[r2SCAN meta-GGA] LiTaO3 (R3c, No. 161), LiNbO3 structure, under uniaxial tensile stress along [10-11] (remark: past the first instability in r2SCAN): volume change (at 10% tensile strain) = 7.2 %
[r2SCAN ΔSCF on r2SCAN+rVV10 geometries] hydroxylated wurtzite ZnO(0001) (5.6 bridging OH/nm²), O atom (in HOZn; bonded to H and Zn, and to Zn of the surface) of the adsorbed product of the step O-ZnMe* + H2O → O-Zn(OH)* + CH4 (earlier: ZnMe2 binds at O-H and loses Me as CH4), adsorbed at an areal density of 0.92/nm² (remark: its lab check passed, but had no case like this; the slab has an unscreened polarization field; the slab's own field lowers the top's lines by roughly 0.2 eV against the substrate's; the product may have lower forms): core-level O 1s binding energy (from the vacuum level of the adsorbate-free surface, calibrated to one measured line) = 534.71 eV, core-level O 1s binding-energy shift (relative to the substrate's own line) = 1.43 eV, initial-state part of the O 1s shift (relative to the substrate's own line) = 0.34 eV
[r2SCAN meta-GGA] non-crystalline Ga-Zn oxide of metal composition Ga:Zn = 1:5, Zn atom (bonded to 4 O; to 3 O without the defect; 3.34 Å from the defect) at interstitial H (charge +1; as a hydroxyl; nearest metals Zn at 2.4 Å, Zn at 2.4 Å, Zn at 2.5 Å, Zn at 2.5 Å and Zn at 2.7 Å) (remark: not checked against measurements; a learned potential made the glass; without the cell's charged background, about 0.2 eV higher per unit of positive charge; with the core hole its sign may differ): initial-state Zn 1s binding-energy shift (relative to its element's mean in the defect-free film) = 0.55 eV, initial-state Zn 1s binding-energy shift (relative to the same atom without the defect) = -0.13 eV
[harmonic transition-state theory on RPBE//rev-vdW-DF2] the reaction Mo(CO)6* → Mo(CO)5* + CO* on Si-terminated tetragonal MoSi2(112) precovered with 4.8 H per nm², 1.65 nm² cell (remark: any barrier to entering the layer is left out; may be too fast, as any rise to the separated fragments isn't counted): log10 of the reaction probability per collision from the gas (300 °C, if the layer doesn't block it) = -21.8
[CCSD(T)//PBE0-D3(BJ)] gas-phase reaction RhF3 → RhF2 + F (remark: not checked against measurements; the program warned about an electronic state): reaction enthalpy at 298 K = 238.8 kJ/mol
[HSE06-D3(BJ)//r2SCAN+rVV10 with a ωB97M-V cluster correction] hydrogen-terminated germanium (111) with one Ge-H bond per top-layer atom, etch step (*Ge)SiBr3 + HF(g) → *GeH + SiBr3F(g) (HF breaking the last Si-Ge back bond), 1.25 nm² supercell (remark: not checked against measurements): adsorption energy before reaction (negative if bound) = -0.19 eV, reaction energy (from the separated reactants to the separated products) = -0.54 eV, reaction energy (from the separated reactants to the adsorbed products, before desorption) = -0.92 eV, desorption energy of the gaseous product = 0.38 eV
[HSE06 hybrid DFT] α-Al2O3 (R-3c), Sc on Al's site, in its lowest form at each charge (remark: not checked against measurements): change in formation energy at a hydrostatic volume change of -1.5% (charge 0) = 190 meV, change in formation energy at a hydrostatic volume change of +1.5% (charge 0) = -184 meV, change in formation energy at -2% biaxial strain in the (001) plane (charge 0) = 451 meV, change in formation energy at +2% biaxial strain in the (001) plane (charge 0) = -428 meV, change in formation energy at -1% strain under uniaxial stress along [100] in the most favourable orientation (charge 0) = 77 meV, change in formation energy at +1% strain under uniaxial stress along [100] in the most favourable orientation (charge 0) = -77 meV
[rev-vdW-DF2] the reaction Al(N(CH3)2)3I* → Al(N(CH3)2)2I* + N(CH3)2* on Al-terminated D023-ZrAl3(110) (remark: this method missed its lab check): activation barrier from the adsorbed reactant = 0.31 eV
[RPBE on r2SCAN+rVV10 geometries] shorted metal-ferroelectric-metal structure of Pca2_1 Hf0.5Zr0.5O2(001) with O-terminated IrO2(100) as top and bottom electrodes, 8 cation planes thick, ordered alloy, rutile IrO2 strained to fit the film, abrupt single-domain model, polarization counted from cubic fluorite, with 1/2 O added and 1/2 H added for each outermost cation at its top interface, polarized toward the top interface (remark: not checked against measurements; sensitive to spin; the reference film became distorted at an interface): shift of the top interface's electron barrier from the stoichiometric interface's = 1.81 eV
[r2SCAN meta-GGA] TiN (Fm-3m, No. 225), cleavage along a (100) plane doped with O at N sites, O coverage 2.79 nm⁻², i.e. 1 per 4 surface primitive cells, neutral supercell, 2.12 Å interplanar spacing at the cut, both fracture faces terminated by Ti and N (remark: not checked against measurements): change in the relaxed work of separation per O atom (its segregation energy from the crystal to the new surface, negative if it embrittles) = -0.31 eV, relative change in the relaxed work of separation (from the pure crystal's) = -4.6 %, relaxed work of separation (both faces together) = 2.82 J/m²
[HSE06 hybrid DFT] 4H-SiC (P63mc), Ga on Si's site next to O on C's site, 4H polytype, charge 0, spin 1/2, on the hexagonal site of Si and the quasi-cubic site of C, about C1 symmetry, nucleus: Si with 4 C at 1.84 to 1.89 Å, 3.15 Å from the atom with the most spin: net spin on the atom (in its Voronoi cell) = 0.018 electrons, net s spin on the atom (in its PAW sphere) = 0.008 electrons, net p spin on the atom (in its PAW sphere) = 0.005 electrons, net d spin on the atom (in its PAW sphere) = 0.001 electrons
[optB86b-vdW on r2SCAN geometries] HfN (Fm-3m, No. 225), solute Bi atoms, Δμi ≤ 0 and vacancy E_f ≥ 0 as the only bounds on the rich limits, no limits from other compounds (remark: the same calculation in r2SCAN missed its lab check): equilibrium activation energy of diffusion by Hf vacancies, from its most stable site (Hf-rich) = 5.98 eV, equilibrium activation energy of diffusion by N vacancies, from its most stable site (Hf-rich) = 4.19 eV, equilibrium activation energy of diffusion by Hf vacancies, from its most stable site (N-rich) = 4.32 eV, equilibrium activation energy of diffusion by N vacancies, from its most stable site (N-rich) = 9.16 eV